Simulation summary

Compound & Case & Functional & Remark & Result \\
\hline
polar orthorhombic (Pca21) ZrO2 with Mg on 3.12% of the cation sites and compensating vacancies on 1.56% of the O sites & clamped to the polar phase's (001) plane at +2% biaxial strain, in its own lowest orientation, one quasi-random Zr31MgO63 cell & r2SCAN+rVV10 & - & effective coordination number of Mg 5.1; average bond length l$_{av}$ of Mg 2.096 angstrom; effective coordination number of Zr 6.5; average bond length l$_{av}$ of Zr 2.149 angstrom; effective coordination number of O 3.3; average bond length l$_{av}$ of O 2.148 angstrom \\
charge-compensated Mg-doped tetragonal HfO$_2$ (P42/nmc) with Mg on 3.12% of cation sites and vacancies on 1.56% of O sites & epitaxially strained to the (001) plane of the polar phase at -3% biaxial strain, in its own lowest-energy orientation, single Hf$_{31}$MgO$_{63}$ SQS & r2SCAN+rVV10 & the tetragonal cell is distorted, and is tetragonal only on average & effective coordination number of Mg 5.8; average bond length l$_{av}$ of Mg 2.105 angstrom; effective coordination number of Hf 6.7; average bond length l$_{av}$ of Hf 2.117 angstrom; effective coordination number of O 3.4; average bond length l$_{av}$ of O 2.117 angstrom \\